Calculated properties

[HISS] Ge on Hf's site near the interface of monoclinic HfO2(001) on amorphous SiO2, in monoclinic HfO2, 0.5 Å from interface 2, at a 7-O coordinated site (remark: one site in one model; the same calculation in HSE06 missed its lab check): ε(0/-2) − E_VBM (monoclinic HfO2) = 4.88 eV